Computed values

Task: estimate the DFT (PBEsol) result for orthorhombic ordered BaS0.2Se0.8 (space group Immm).
Answer: m_h* (harmonic average over directions) 0.479 m₀

Task: estimate the AM05 result for tetragonal ordered Sn0.75Si0.25O2 (space group I-42m) (remark: doubtful).
Answer: m_h* (harmonic average over directions) 2.283 m₀

Q: What does r2SCAN-L give for AlSiO3 (space group P-31m) (+1.5% biaxial strain in the (0001) plane, other dimensions held)?
A: The m_h* (harmonic average over directions) is 0.904 m₀, the strain energy is 6.108 meV per atom and the average in-plane stress (tensile positive) is 6.761 GPa.

Task: estimate the DFT (PBEsol) result for monoclinic CaAlCl5 (space group C2/c) (on the lattice of CaTiCl5).
Answer: m_h* (harmonic average over directions) 1.978 m₀

Task: estimate the MS1 result for Hf2SnSiO8 (space group P2/m).
Answer: m_h* (harmonic average over directions) 1.910 m₀

Task: estimate the DFT (r2SCAN) result for MgZn4Se2Te3 (space group R3m).
Answer: m_h* (harmonic average over directions) 0.302 m₀

Q: What does DFT (r2SCAN) give for triclinic MnZnF4 (space group P-1) (remark: not the ground state; doubtful)?
A: The m_h* (harmonic average over directions) is 3.957 m₀.

Task: estimate the DFT (r2SCAN) result for rhombohedral ZnAl4Sb4S (space group R3m).
Answer: m_h* (harmonic average over directions) 0.233 m₀